[DFT-r2SCAN] 4H-SiC [P63mc], Cu migration by the interstitial mechanism, path: the lowest for long-range travel, charge +1 (remark: a rival form or path lies close; not checked against measurements): energy barrier to migration with the cell volume changed hydrostatically by -1.5% = 1.739 eV, energy barrier to migration with the cell volume changed hydrostatically by +1.5% = 1.657 eV, migration energy at -2% biaxial strain in the (001) plane = 1.726 eV, migration energy at +2% biaxial strain in the (001) plane = 1.648 eV, diffusion barrier for the most favourable orientation under uniaxial [100] loading, strain -1% = 1.681 eV, diffusion barrier for the most favourable orientation under uniaxial [100] loading, strain +1% = 1.649 eV